{"compound": "SnGeS2Se2", "space_group": "No. 6", "system": "nanosheet, 1 layer", "method": "LDA+SOC", "remark": "doubtful", "electron affinity [eV]": 6.00}
{"compound": "Pt2Al3", "space_group": "P-3m1", "system": "(0001) surface, 10.5 Å film", "method": "PBE", "surface energy [J/m2]": 1.43}
{"compound": "Ru3Ir5", "space_group": "No. 38", "system": "point defect Va_{Ru}^× (site 2 of 3), 32-atom cell", "method": "PBEsol", "density of states within about 0.4 eV of the Fermi level [states/eV per atom]": 0.988}
{"compound": "SbVC2", "space_group": "No. 160", "system": "nanosheet, 2 layers", "method": "LDA", "remark": "doubtful", "electron affinity [eV]": 5.85}
{"compound": "C40 niobium disilicide", "space_group": "No. 180", "system": "(0001) facet, 4.4 Å film", "method": "LDA", "density of states within about 0.2 eV of the Fermi level [states/eV per atom]": 0.555}
{"compound": "Al5PAs4", "space_group": "No. 160", "system": "(11-20) facet, 4.0 Å film", "method": "PBE", "mean distance to the nearest neighbour [Å]": 2.385, "distance between the film's outermost nuclei [Å]": 2.538, "shortest distance between two atoms [Å]": 2.304}
{"compound": "L12 AuCu3", "space_group": "No. 221", "system": "(111) facet, 8.6 Å film", "method": "PBE", "density of states within about 0.2 eV of the Fermi level [states/eV per atom]": 0.301}
{"compound": "Zr2GaBi", "space_group": "No. 38", "system": "(010) facet, 5.9 Å film", "method": "PBE", "work function [eV]": 3.84}